Calculated properties

| Formula | Symmetry | System | Method | Remark | Result |
|---|---|---|---|---|---|
| hydroxyl-covered α-Al₂O₃(1-102) bearing 4.1 bridging and 4.1 terminal OH per nm² | - | surface Al atom (bonded to 5 O, and to O of the adsorbate; 1.7 Å below the adsorbate-free surface's top heavy atom) beside intact adsorbed acetic acid, coverage 0.82 per nm² | PBEsol ΔSCF on r2SCAN+rVV10 geometries | its calibration, in a metal, may not carry over; a bond of the surface opens | Al 2p3/2 binding energy (referenced to the vacuum level of the adsorbate-free surface, calibrated to one measured line) 78.65 eV |
| α-quartz SiO2 | P3221 | Al on Si's site next to N on O's site, in its lowest form at each charge | DD-r2SCAN | the supercell may bias an open shell's anisotropy; not checked against measurements | lowest eigenvalue of the elastic dipole tensor in charge state 0 (positive for lattice expansion) 0.4 eV; intermediate principal elastic dipole component, charge 0 (sign convention: positive = expansive) 2.9 eV; P1 in the 0 charge state (elastic dipole principal values ordered P1 ≥ P2 ≥ P3, positive for dilatation of the crystal) 6.6 eV |
| P on Si's site with added H near the interface of nitrided SiO2 on 4H-SiC(11-20) | - | 2.2 Å into the 4H-SiC from interface 1 | r²SCAN | one site in one model; its depth differs with its charge; not checked against measurements | energy of the passivation reaction with atoms taken from or returned to H₂ molecules, for a Fermi level in the middle of the 4H-SiC band gap (negative when exothermic) 0.70 eV |
| a-Ga-Zn-O (cation ratio Ga:Zn = 1:5) | - | O atom (bonded to 4 Zn; 3.13 Å from the defect) at interstitial H (charge -1; as a hydroxyl; nearest metals Zn at 2.3 Å, Zn at 2.4 Å, Zn at 2.5 Å, Ga at 2.5 Å and Zn at 2.7 Å) | r²SCAN | such values missed their lab check; a learned potential made the glass; metals trap two of the electrons, and in HSE06 such forms are almost never as stable as charge +1; includes a lasting rearrangement of the glass | C_Q(¹⁷O) -1.23 MHz; EFG asymmetry parameter η 0.85 |